{"formula": "trigonal Sn2Cr5S6", "sg": "P-3m1", "xc": "r2SCAN", "magnetic moment [μB/atom]": 0.20}